Calculated properties

Compound, Case, Functional, Remark, (+2/+1) charge transition level above the VBM of 4H-SiC [eV], (+2/+1) level below EC of 4H-SiC [eV], Thermodynamic charge-state transition energy (+2/+1) measured from the valence band top of amorphous SiO₂ [eV], Conduction band minimum of amorphous SiO₂ minus the (+2/+1) charge transition level [eV]
near-interface C_Si defect in SiO₂/4H-SiC(1-100), "4H-SiC region, 2.0 Å from interface no. 1, 4 C in the site's first coordination shell", HSE06, one site in one model; one charge is only metastable; includes a wider rearrangement of the stack; this method missed its lab check, -0.92, 4.06, 1.23, 6.24